Calculated properties

## Rh(hfac)(CO)2* → Rh(hfac)(CO)* + CO* step on a rhodium(211) surface precovered with 11.2 boron atoms per nm², 1.78 nm² cell, hfac: hexafluoroacetylacetonate
RPBE//rev-vdW-DF2 results
transition-state energy relative to the adsorbed reactant: 0.08 eV
transition-state energy referenced to the vapor-phase reactant: -0.47 eV